Computed values

OH-terminated amorphous SiO2 (4.1 OH nm⁻²), HfCl4 adsorbed on a full inhibitor layer of 2,2,6,6-tetramethyl-3,5-heptanedione (enol) (bound by Hthd + OH* → C11H19O2* + H2O; 1.4 per nm²), 1.45 nm² cell | transition-state theory on HSE06-D3(BJ)//r2SCAN+rVV10 (remark: not checked against measurements; one patch of a glass that a learned potential made; the reference layer relaxed to a lower form; the slab has a lower form; with estimated vibrations) | Arrhenius desorption activation energy of the intact molecule at 250 °C: 1.07 eV | 150 °C rate constant for desorption as the intact molecule, as log10(k/s⁻¹): 5.5 | 250 °C rate constant for desorption as the intact molecule, as log10(k/s⁻¹): 7.9 | 350 °C rate constant for desorption as the intact molecule, as log10(k/s⁻¹): 9.6